Calculated properties

Zr4NbZn5 [P4/mmm] was studied in r²SCAN (remark: elastically unstable), where its elastic stiffness C11 equals 128 GPa, its elastic stiffness C12 equals 133 GPa, its elastic stiffness C13 equals 101 GPa, its elastic stiffness C33 equals 156 GPa, its elastic stiffness C44 equals 73.4 GPa and its elastic stiffness C66 equals 92.4 GPa.
CdP6N12H4 [Cmce] was studied in r2SCAN + SOC, where its hole-band spin splitting equals 0.00 meV, its spin-splitting parameter α of the valence band equals 0.00 eV Å, its spin-splitting energy ΔE (CB) equals 0.00 meV and its coefficient α of the linear-in-k spin splitting in the conduction band equals 0.00 eV Å.
Within r²SCAN, Nb2NiS4 [Pnnm] is found to have an elastic stiffness C44 of 60.0 GPa, an elastic stiffness C55 of 80.9 GPa and an elastic stiffness C66 of 64.1 GPa.
Within r²SCAN, Cu6FeSnS8 [F-43m] is found to have a formation energy per atom of -0.41 eV atom⁻¹.